{"compound": "Ta7C3", "space_group": "P-3", "method": "r2SCAN", "energy relative to competing phases [meV/atom]": 67, "DOS at the Fermi level [per eV per atom]": 0.50}
{"compound": "P42/mnm SnO2(100) on Cc BiScO3(010)", "method": "r²SCAN+rVV10 with HSE06 band edges", "valence band offset E_v(SnO2) − E_v(BiScO3) [eV]": -1.31, "conduction band offset E_c(SnO2) − E_c(BiScO3) [eV]": -2.05}